Simulation summary

According to HISS, the (101) face of manganese aluminum (MnAl) [#123] (slab thickness = 10.7 Å) (remark: doubtful) has a work function Φ of 4.63 eV. At the PBEsol level, the (110) face of lead titanium oxide Pb2Ti3O8 [#12] (slab thickness = 16.0 Å) shows an EA of 3.28 eV. At the r2SCAN level, a neutral cesium vacancy (V_Cs) in CsCdCl2Br [#123] (40 atoms per supercell) shows a maximum spin magnetic moment on a single atom of 0.060 Bohr magnetons. At the PBEsol level, a (110) slab of IrCo2Al intermetallic (approx. thickness 7 Å, Ag instead of the outermost Al) shows a density of states within about 0.2 eV of the Fermi energy of 1.318 states/eV per atom, a spin polarisation near the Fermi level of -23.71 % and a maximum spin magnetic moment on a single atom of 1.257 Bohr magnetons. At the PET-OMat-S (machine-learned potential) level, HfCoPt2 intermetallic [#139] shows a lowest optical phonon frequency at Γ (imaginary shown as negative) of 96.83 cm⁻¹. According to r2SCAN, VCo2Ni3 intermetallic [#8] (remark: doubtful) has a volumetric mass density of 8.734 g/cm^3, an average nearest-neighbor distance of 2.467 Å, a length of lattice vector a of 7.902 Å, a unit-cell edge length b of 3.545 Å, a c-axis lattice parameter of 4.951 Å and a β (conventional cell) of 109.0 °. At the HSE06 level, P substituting for Se (next to 3 Sb) in Ge2Sb4Se3Te5 [Cm] (1 in 9) (remark: doubtful: it includes the strain energy of another functional's geometry) shows a substitution energy E_sub of 0.97 eV. At the r2SCAN level, a neutral B-on-S antisite (site 1 of 3) in Ag2SbBS4 [Pmn21] (32-atom cell, from the pure elements) shows an E_form of 3.50 eV.